Calculated properties

- low-density amorphous structure of InGaZnO4 at 5.24 grams per cubic centimetre, H atom (neighbours Zn at 1.64 Å (which has 3 O); nearest O at 2.53 and 2.71 Å) with the most spin in its sphere at an O vacancy holding two H (charge +1; as two H on metals; the missing O was bonded to 2 Ga and 2 Zn; nearest metals Ga at 1.8 Å, Zn at 2.1 Å, Ga at 2.7 Å, Zn at 3.0 Å and Zn at 3.6 Å): r2SCAN meta-GGA (remark: a learned potential made the glass; the structure isn't a minimum in HSE06; this form is never the stable one in HSE06) one-third of the trace of the ¹H hyperfine tensor 811 MHz, ¹H A-tensor principal value (smallest by absolute value) 810 MHz, ¹H HFCC (intermediate-magnitude principal component) 811 MHz, ¹H hyperfine interaction along the principal axis of strongest coupling 814 MHz